Computed values

Formula & System & Functional & Rise of the N (at 5.48 fs) [Å] & Rise of the N (at 12.61 fs) [Å] & Rise of the N (at 23.8 fs) [Å] & Rise of the N (at 39.74 fs) [Å] & Rise of the N (at 59.39 fs) [Å] \\
\hline
initially bare Mo(110), then modified (added N: 4.8 per nm²) & recoil ejection of N from the surface, kick along the outward normal to the N atom, which has 3 N-Mo bonds to the surface and is outermost, 0.84 nm² cell at 0 K, one trajectory after a recoil of 7.613 eV & r2SCAN molecular dynamics & 0.53 & 1.06 & 1.57 & 2.08 & 2.53 \\